Computed values

* EtSH adsorbed on α-quartz SiO2(0001) with 9.7 F per nm², coverage 0.70 per nm², intact: r²SCAN+rVV10 total Bader charge summed over the adsorbate atoms, net of nuclear charge 0.04 e, vacuum-level change caused by the adsorbate -0.19 eV
* WCl5 on the clean wurtzite ZnO(10-10) surface, molecular adsorbate, areal density 0.75 nm⁻²: r²SCAN+rVV10 (remark: a bond of the surface opens) total Bader charge summed over the adsorbate atoms, net of nuclear charge -0.26 e, vacuum-level change caused by the adsorbate 0.65 eV, size of the Hirshfeld-partitioned spin moment on the adsorbed species 0.89 μ_B
* SiH2SiH2 adsorbed on Si-terminated Mo3Si(110) precovered with 5.9 O per nm², 1.35 nm² cell: rev-vdW-DF2 (remark: an adsorbate has partly split) q_Bader(ads) -0.10 e, ΔWF on adsorption -0.23 eV, highest harmonic vibrational frequency of the adsorbate 2156 cm-1
* Al(N(CH3)2)3 adsorbed on Al-terminated RuAl(100) precovered with 1.9 dmbd per nm², 1.61 nm² cell, dmbd: 2,3-dimethylbutadiene: rev-vdW-DF2 q_Bader(ads) -0.02 e, ΔWF on adsorption 0.01 eV, highest harmonic vibrational frequency of the adsorbate 3010 cm-1
* Ni(iPr-amd)2 adsorbed on Ni/Si-terminated NiSi(111) precovered with 1.3 N(CH3)2 per nm², 1.54 nm² cell, iPr-amd: N,N'-diisopropylacetamidinate: rev-vdW-DF2 (remark: the layer rearranges into a higher form than its reference, and a lower one may exist) q_Bader(ads) -1.39 e, ΔWF on adsorption -0.92 eV, highest harmonic vibrational frequency of the adsorbate 3055 cm-1
* Hf(C5H5)(NMe2)3 on clean tungsten (110), molecular adsorbate, areal density 0.88 nm⁻²: r²SCAN+rVV10 (remark: partly dissociated, with a bond stretched by over 18%) total Bader charge summed over the adsorbate atoms, net of nuclear charge -1.15 e, adsorbate-induced work-function shift, Δφ -1.50 eV
* ClF3 adsorbed at the hydroxylated (111) facet of bixbyite-structured In2O3 bearing 3.4 bridging OH groups per nm², molecular adsorbate, areal density 0.56 nm⁻²: r²SCAN+rVV10 (remark: partly dissociated, with a bond stretched by over 18%; at best metastable, as a reacted form is lower in r2SCAN+rVV10) total Bader charge summed over the adsorbate atoms, net of nuclear charge -0.47 e, vacuum-level change caused by the adsorbate 0.78 eV
* Al(CH3CH(CH2)CH3)3 adsorbed on Al/Ni-terminated NiAl(110) precovered with 3.0 (EtCp) per nm², in-plane cell area 1.64 nm²: rev-vdW-DF2 q_Bader(ads) 0.00 e, ΔWF on adsorption -0.08 eV, highest harmonic vibrational frequency of the adsorbate 3005 cm-1
* CHC adsorbed on Ru(10-15) precovered with 8.9 O per nm², 1.35 nm² cell: rev-vdW-DF2 (remark: the layer rearranges into a higher form than its reference, and a lower one may exist; the search may have missed a lower arrangement of the layer) q_Bader(ads) -0.67 e, ΔWF on adsorption -0.12 eV, highest harmonic vibrational frequency of the adsorbate 3022 cm-1
* N(CH3)2 adsorbed on Mo(321) precovered with 13.2 O per nm², 1.67 nm² cell: rev-vdW-DF2 (remark: the layer has a lower arrangement that the search missed) q_Bader(ads) -0.31 e, ΔWF on adsorption -0.51 eV, highest harmonic vibrational frequency of the adsorbate 3098 cm-1
* atomic Al adsorbed on Al/Rh-terminated RhAl(110) precovered with 5.9 Cl per nm², 1.01 nm² cell: rev-vdW-DF2 (remark: an adsorbed state may be short-lived) q_Bader(ads) 1.09 e, ΔWF on adsorption -0.39 eV, highest harmonic vibrational frequency of the adsorbate 275 cm-1
* Hf(N(CH3)2)3(NH2)Cp adsorbed on Hf/N-terminated HfN(100): rev-vdW-DF2 q_Bader(ads) -1.16 e, ΔΦ upon adsorption (1 adsorbate per 1.54 nm²) -0.19 eV, highest harmonic vibrational frequency of the adsorbate 3420 cm-1